DFT (PBEsol) gives wurtzite AlN with Ca on 16.7% of the cation sites and Hf on 16.7% of the cation sites ((0001) film at +2% biaxial strain, one quasi-random Al32Ca8Hf8N48 cell, lowest unconstrained path found for polarization reversal in 48 formula units) (remark: not checked against measurements) a polarization switching barrier of 37.9 meV per formula unit.